DFT results

Mg6ZnO7 (R-3m) was studied in TASK, where its hole effective mass (harmonic mean over directions) equals 1.716 mₑ.
MnTiTa (Imma) was studied in r2SCAN+rVV10, where its electronic density of states near the Fermi level (within about 0.2 eV) equals 0.640 states/eV per atom.
Within DFT (PBEsol), MgSeO (P2_13) (remark: doubtful) is found to have an average electron effective mass of 1.06 mₑ.
L12 Pd3Ti was studied in optB86b-vdW (remark: without LO-TO splitting), where its highest phonon wavenumber at q = 0 (without LO–TO splitting) equals 216 cm^-1.
Co3Ag3SeS5 (Cm) was studied in B3PW91 (remark: doubtful: it includes the strain energy of another functional's geometry), where its energy of mixing ΔE_mix (reference states: AgCoS2 and AgCoSe2, both in space group R-3m) equals 6.762 meV atom⁻¹.
Within DFT (r2SCAN), Ga2Si2O7 (C2/m) is found to have an average distance from Ga to its 6 nearest neighbors of 2.020 Å.
Within DFT (PBEsol), VTaW2C4 (R-3m) is found to have an electronic density of states near the Fermi level (within about 0.2 eV) of 0.467 states/eV per atom, a Voigt–Reuss–Hill shear modulus of 208.2 GPa, a Young's modulus (Voigt–Reuss–Hill average) of 523.4 GPa, an elastic constant C11 of 623.7 GPa, an elastic constant C12 of 205.4 GPa and an elastic constant C13 of 250.5 GPa.
tetradymite Bi2Te2S (-3% [11-20] uniaxial strain, lateral dimensions fixed) was studied in rVV10, where its strain energy equals 7.388 meV atom⁻¹ and its uniaxial stress (tension positive) equals -2.481 GPa.
NbCu3Se3Te (R3m) was studied in AM05+U, where its mean atomic volume equals 24 Å³ per atom.
Within SCAN+rVV10, PbCsBr3 (I4/mcm) (+1.6% (110) biaxial strain, out-of-plane dimension fixed) is found to have a calculated lowest direct bandgap of 2.145 eV.
WVGeSi3 (Amm2) was studied in DFT (r2SCAN), where its ρ_calc equals 8.056 g/cm^3, its average nearest-neighbor distance equals 2.576 Å, its lattice parameter a equals 4.531 Å, its lattice parameter b equals 4.532 Å, its unit cell dimension c equals 7.864 Å and its mean V-site bond distance (CN = 10) equals 2.610 Å.
Within hybrid DFT (HSE06), AlRh2Cd (Fm-3m) (using the CdRh2In cell parameters) is found to have a calculated energy band gap of 0.0 eV.
Hg2Cd2SeS3 (C2) was studied in DFT (PBEsol), where its transverse sound velocity vt of the polycrystalline aggregate equals 1.580 km s⁻¹ and its elastic Debye temperature θD equals 179.4 K.
ZnMg5O6 (P4/mmm) (at 3 GPa) was studied in r2SCAN0, where its calculated lowest direct bandgap equals 6.942 eV.
OsCs2O2F4 (C2/m) (uniaxially strained by -1.2% along [001]) was studied in SevenNet-l3i5 (machine-learned potential), where its mean atomic volume equals 20 Å³ per atom.
Within DFT (r2SCAN), ZnNaK2F6 (Fm-3m) is found to have a lattice parameter a of 8.253 Å, a ρ_calc of 3.315 g/cm^3 and an average nearest-neighbor distance of 2.155 Å.
Within CAM-B3LYP, TlIrZrMg (F-43m) is found to have a lowest ω_opt(Γ) (< 0 if imaginary) of 123.2 cm^-1.
HgLiKSe2 (I-4m2) was studied in DFT (r2SCAN), where its calculated lowest direct bandgap equals 1.030 eV.
2H-SiGe was studied in hybrid DFT (HSE06), where its lattice parameter a equals 3.909 Å, its unit cell dimension c equals 6.457 Å, its ρ_calc equals 3.914 g/cm^3, its average nearest-neighbor distance equals 2.399 Å and its average distance from Ge to its 4 nearest neighbors equals 2.403 Å.
Within DFT (PBEsol), Al3InAsSb3 (Cm) (at 2 GPa) is found to have a lowest ω_opt(Γ) (< 0 if imaginary) of 31.33 cm^-1.
CoPd5 (P-62m) (+1.5% biaxial strain in the (10-10) plane) was studied in DFT (LDA), where its electronic density of states near the Fermi level (within about 0.2 eV) equals 1.491 states/eV per atom, its spin polarisation in the vicinity of the Fermi level equals -66.29 % and its maximum site-projected spin moment equals 2.112 μ_B.
Within hybrid DFT (HSE06), Ni9PtMn2 (P-3m1) is found to have a formation enthalpy of -0.2 eV/atom.
1T-WS2 (P-3m1) was studied in HISS+SOC, where its electronic density of states near the Fermi level (within about 0.4 eV) equals 0.283 states/eV per atom.
Within DFT (r2SCAN), InAuZr (F-43m) (using the TiAuIn cell parameters) is found to have an average nearest-neighbor distance of 2.726 Å and a mean Zr-site bond distance (CN = 4) of 2.726 Å.
Within DFT (PBEsol), TaNi6Sb (Cmmm) (using the Ni6BiSb cell parameters) (remark: without LO-TO splitting) is found to have a highest phonon wavenumber at q = 0 (without LO–TO splitting) of 234 cm^-1.
Ga3In2BN6 (Pmm2) was studied in DFT (r2SCAN), where its mean atomic volume equals 12 Å³ per atom.
Within SG4, Ni2SrGe2 (I4/mmm) is found to have a mean atomic volume of 17 Å³ per atom.
Within DFT (r2SCAN), AlGaAs2 (Pmm2) is found to have a lowest ω_opt(Γ) (< 0 if imaginary) of 63.43 cm^-1, a Tr(κL)/3 at 300 K of 34.21 W/m-K and a κl,avg (300 K, no isotope scattering) of 34.65 W/m-K. In the lab, Al0.5Ga0.5As (alloy, F-43m) shows a thermal conductivity of 11 W/(m K) (alloy).
PdFe2Nb3 (P4/mmm) was studied in HSEsol, where its calculated energy band gap equals 0.0 eV.
Lu2IClBr4 (P1) was studied in HSE06+D3(BJ) (remark: doubtful), where its average electron effective mass equals 0.77 mₑ.
Within HSE03+SOC, AgCuZnSiS4 (I-4) is found to have a calculated lowest direct bandgap of 2.140 eV, a hole effective mass (harmonic mean over directions) of 0.658 mₑ, a Voigt–Reuss–Hill shear modulus of 28.23 GPa, a Young's modulus (Voigt–Reuss–Hill average) of 74.85 GPa, an elastic constant C11 of 97.09 GPa and an elastic constant C12 of 60.26 GPa.
Within DFT (r2SCAN), Si5C2Ge3 (R3m) (at 2 GPa) (remark: without LO-TO splitting) is found to have a highest phonon wavenumber at q = 0 (without LO–TO splitting) of 753 cm^-1.